Simulation summary

Pt3AgCu8 (C2/m) | hybrid DFT (HSE06) (remark: doubtful: it includes the strain energy of another functional's geometry) | formation energy: -0.14 eV per atom
TiVMo6 (P4/mmm), Sn_{V} center, substituted fraction x = 1/4 | DFT (r2SCAN) | average DOS within approximately ±0.4 eV of the Fermi level: 0.696 states/eV per atom